DFT results

## PtTa2S6 (C2/m), Se substituting for S (site 2 of 3), 1 in 18
r2SCAN+D3(BJ) results
density of states within about 0.4 eV of the Fermi level: 0.101 states/eV per atom